Calculated properties

ordered W₀.₄Mo₀.₆ [No. 12], (100) facet, d_slab = 12.8 Å
functional: PBE
remark: doubtful: it includes the strain energy of another functional's geometry
surface energy γ: 3.13 J/m^2

L10 PdNi [No. 123], (110) facet, d_slab = 9.4 Å
functional: MACE-MPA-0 (machine-learned potential)
surface energy γ: 1.80 J/m^2

TiCoSi [No. 62], (010) facet, d_slab = 5.5 Å
functional: PET-MAD-S 1.6 (machine-learned potential)
surface energy γ: 2.74 J/m^2

PbSn₄Se₅ [No. 139], (110) facet, d_slab = 9.0 Å
functional: PBEsol
remark: doubtful
surface energy γ: 0.25 J/m^2

FeCo₂ [No. 63], (001) facet, d_slab = 6.1 Å
functional: PBEsol
surface energy γ: 2.44 J/m^2

ordered NbAs₀.₅P₀.₅ [No. 44], (010) facet, d_slab = 6.9 Å
functional: PBE
surface energy γ: 2.37 J/m^2

delta-Ni₂Al₃ [No. 164], (0001) facet, d_slab = 9.8 Å
functional: PET-OMat-S (machine-learned potential)
surface energy γ: 1.66 J/m^2

B2 CoFe, (110) facet, d_slab = 4.0 Å
functional: PBE
surface energy γ: 2.27 J/m^2

InGa₂As₃ [No. 44], (100) facet, d_slab = 8.1 Å
functional: PBEsol
remark: doubtful: it includes the strain energy of another functional's geometry
surface energy γ: 0.61 J/m^2

PdSn₄ [No. 68], (110) facet, d_slab = 8.4 Å
functional: PET-OMat-S (machine-learned potential)
surface energy γ: 0.45 J/m^2

ε-FeSi-type nickel monosilicide, (001) facet, d_slab = 8.9 Å
functional: PBEsol
surface energy γ: 1.09 J/m^2

ordered GeS₀.₅Te₀.₅ [No. 8], (010) facet, d_slab = 6.0 Å
functional: PBEsol
remark: doubtful: it includes the strain energy of another functional's geometry
surface energy γ: 0.40 J/m^2